At the DFT-PBE level, alpha-quartz GeO2 [P3221] (+1.5% uniaxial strain along [1-100]) shows an electron effective mass m* of 0.43 m₀.
According to DFT-r2SCAN, rhombohedral Sn2HfSiO8 [No. 160] has an electron effective mass m* of 0.70 m₀.
According to PBE+D3(BJ), Mo4SSe5Te2 [Pm] (-2.25% uniaxial strain along [010], other dimensions held) has an electron effective mass m* of 0.52 m₀.
At the DFT-PBEsol level, rhombohedral BaAl2SnO6 [No. 155] (at 1.5 GPa) (remark: doubtful: the gap is so narrow that the bands may be inverted) shows an electron effective mass m* of 0.17 m₀.
At the PBEsol+D3(BJ) level, rhombohedral ordered In0.5Ga0.5Se [No. 160] shows an electron effective mass m* of 0.06 m₀.
According to DFT-r2SCAN, monoclinic Cu2CdSnO4 [No. 12] has an electron effective mass m* of 0.47 m₀.
According to mBJ, monoclinic ScAl3O6 [No. 8] (+1.2% biaxial strain in the (100) plane) (remark: doubtful) has an electron effective mass m* of 2.03 m₀.
As measured, unstrained SiC (α, wurtzite, P63mc) has an electron mass of 0.6 m_e. At the DFT-r2SCAN level, 33R-SiC [No. 160] (+1.6% uniaxial strain along [0001]) shows an electron effective mass m* of 0.48 m₀.
At the MS2 level, K5AgSe3 [P-62m] shows an electron effective mass m* of 0.30 m₀.
According to DFT (LDA), trigonal ordered Ga0.5Al0.5As [No. 156] (on the lattice of GaAlP2) has an electron effective mass m* of 0.29 m₀.
Experiment gives Si3N4 (amorphous) an electron mass of 0.5 m_e (film, approximate value). According to DFT-PBE, beta-Si3N4 (-1% biaxial strain in the (10-10) plane) has an electron effective mass m* of 0.51 m₀.
According to DFT-r2SCAN, forsterite (Mg2SiO4) [Pnma] (+1.6% uniaxial strain along [100]) has an electron effective mass m* of 0.42 m₀.
At the DFT-r2SCAN level, rhombohedral SrSc2ZrO6 [No. 155] shows an electron effective mass m* of 0.76 m₀.
According to DFT-PBEsol, monoclinic Tl2CO3 [No. 12] (+4.5% biaxial strain in the (010) plane) has an electron effective mass m* of 0.85 m₀.
According to DFT-PBE, Bi2O3 [R-3c] has an electron effective mass m* of 0.77 m₀.
At the DFT-PBE level, trigonal ordered CuIn0.5Ga0.5O2 [No. 164] shows an electron effective mass m* of 0.47 m₀.
According to DFT-PBEsol, rhombohedral CdInAlO4 [No. 160] has an electron effective mass m* of 0.22 m₀.
According to DFT-r2SCAN, monoclinic ordered Al0.5Ga0.5PS4 [No. 5] has an electron effective mass m* of 0.79 m₀.
According to DFT-PBE, tetragonal LaBiGa2O6 [No. 123] (at 12 GPa) (remark: doubtful) has an electron effective mass m* of 0.43 m₀.
At the mBJ level, orthorhombic ScNbO4 [No. 65] shows an electron effective mass m* of 0.95 m₀.
According to DFT-r2SCAN, rhombohedral ScInO3 [No. 155] has an electron effective mass m* of 0.37 m₀.
According to PBE+D3(BJ), trigonal TiSnS4 [No. 164] (+1.6% biaxial strain in the (0001) plane) (remark: doubtful: the gap is so narrow that the bands may be inverted) has an electron effective mass m* of 0.73 m₀.
According to LAK, cubic Rb2AgSbBr6 [No. 225] (on the lattice of K2AgSbBr6) has an electron effective mass m* of 0.29 m₀.
According to DFT (LDA), 1T-HfS2 (-1% uniaxial strain along [1-100]) (remark: doubtful) has an electron effective mass m* of 0.50 m₀.
At the DFT-PBEsol level, cubic Rb2KAsF6 [No. 225] (+1.5% shear strain between [001] and [110]) (remark: doubtful: the k-points may have missed a band edge, or a crossing of bands) shows an electron effective mass m* of 1.60 m₀.
At the DFT-r2SCAN level, rorisite (CaFCl) (+1.2% biaxial strain in the (100) plane) shows an electron effective mass m* of 0.66 m₀.
At the rev-vdW-DF2 level, SnZnS2 [P-6m2] shows an electron effective mass m* of 0.91 m₀.
At the DFT-PBEsol level, monoclinic HfSiO4 [No. 4] shows an electron effective mass m* of 0.66 m₀.
According to DFT-r2SCAN, hexagonal Na3Sb [P63/mmc] (+0.75% biaxial strain in the (0001) plane) has an electron effective mass m* of 0.12 m₀.
According to DFT (LDA), trigonal MgGe2ZrO5 [No. 156] (+0.75% biaxial strain in the (0001) plane) (remark: doubtful) has an electron effective mass m* of 0.71 m₀.
At the DFT-PBEsol level, tetragonal K3Ta2NbO9 [No. 123] (+2.25% shear strain between [100] and [001]) shows an electron effective mass m* of 0.40 m₀.
According to DFT (LDA), rhombohedral ordered LiNb0.5Ta0.5O3 [No. 146] (remark: doubtful) has an electron effective mass m* of 3.27 m₀.